DFT results

With HSE12, we obtain for a neutral Co antisite on the Rh site in TaMoRh$_{3}$Co$_{3}$ intermetallic (space group P$\bar{6}$m2) (24-atom cell) a density of states within about 0.4 eV of the Fermi level of 0.314 states/eV per atom, a spin polarisation near the Fermi level of -11.48 % and a largest spin moment on one atom of 2.025 μB.
With DFT-PBEsol, we obtain for ordered Ta$_{2}$Se$_{1.5}$S$_{1.5}$ (space group Pm) a density of states within about 0.4 eV of the Fermi level of 0.385 states/eV per atom, a shear modulus (Hill average) of 56.07 GPa, a Young's modulus (Hill average) of 141.7 GPa, a highest zone-centre vibration of the computed cell of 397.7 cm⁻¹, a Poisson's ratio (Hill average) of 0.263 and a longitudinal speed of sound in a polycrystal of 4.262 km/s.
Calculations on a neutral missing Pd atom (site 2 of 4) in Cr$_{2}$Pd$_{9}$Sb (chromium palladium antimonide) (space group P4/mmm) (24-atom cell) with MS-PBEl yield a density of states within about 0.4 eV of the Fermi level of 0.837 states/eV per atom, a spin polarisation near the Fermi level of 41.36 %, a net spin moment of the cell of 13.05 μB and a largest spin moment on one atom of 3.416 μB.
With DFT (r2SCAN), we obtain for Sn$_{6}$AsTe$_{3}$S$_{2}$ (space group C2/m) a density of states within about 0.4 eV of the Fermi level of 0.291 states/eV per atom.
With optB88-vdW, we obtain for Br substituting for Te (site 2 of 2) in KZrTe2 (space group R3m) (1 in 14) (remark: doubtful: the cells may differ in a second way, such as a distortion that only some of them made, so their differences needn't come from the stated change) a density of states within about 0.4 eV of the Fermi level of 0.497 states/eV per atom.
With DFT-PBEsol, we obtain for a neutral S vacancy (site 3 of 4) in Ti2Sn2S5Se3 (space group Cm) (24-atom cell) a density of states within about 0.4 eV of the Fermi level of 0.295 states/eV per atom.
Calculations on Pd substituting for Ni in ZrNi2Sb (space group P63/mmc) (1 in 16) with DFT (r2SCAN) yield a density of states within about 0.4 eV of the Fermi level of 0.589 states/eV per atom.
Calculations on a neutral Mg vacancy (site 1 of 3) in Mg5Ag6Al (space group C2/m) (24-atom cell) with MVS yield a density of states within about 0.4 eV of the Fermi level of 0.261 states/eV per atom.
Calculations on a neutral V vacancy in VPd9Zn2 (space group P4/mmm) (48-atom cell) with DFT-PBEsol yield a density of states within about 0.4 eV of the Fermi level of 0.925 states/eV per atom.
Calculations on Bi substituting for Ge in GeSi4C4Sn (space group Cm) (1 in 5) with DFT-PBEsol yield a density of states within about 0.4 eV of the Fermi level of 0.138 states/eV per atom.
With DFT (r2SCAN), we obtain for Pd incorporated on the Ni sublattice in NiZnAs (nickel zinc arsenide) (space group F$\bar{4}$3m) (1 in 8) a density of states within about 0.4 eV of the Fermi level of 0.403 states/eV per atom.
With hybrid DFT (HSE06), we obtain for YPdGe$_{2}$ (yttrium palladium germanide) (space group P2$_{1}$/m) a density of states within about 0.4 eV of the Fermi level of 0.274 states/eV per atom.
With DFT-PBEsol, we obtain for Ta5TiIn2 (space group I4/mmm) a density of states within about 0.4 eV of the Fermi level of 0.749 states/eV per atom and an energy of mixing from Ti3In and Ta3In in the P4/mmm structure of 52.10 meV/atom.
With DFT (r2SCAN), we obtain for a neutral missing N atom in Ti$_{2}$GeN (space group R$\bar{3}$m) (28-atom cell) a density of states within about 0.4 eV of the Fermi level of 0.649 states/eV per atom.
With DFT (r2SCAN), we obtain for Co$_{6}$BSi$_{2}$ (space group P$\bar{6}$2m) a density of states within about 0.4 eV of the Fermi level of 0.735 states/eV per atom, a spin polarisation near the Fermi level of -62.95 % and a largest spin moment on one atom of 1.305 μB.
Calculations on Pb incorporated on the Ti sublattice (site 2 of 3) in HfTi$_{3}$C$_{3}$N (space group R3m) (8.33% Pb) with DFT (LDA) yield a density of states within about 0.4 eV of the Fermi level of 0.254 states/eV per atom.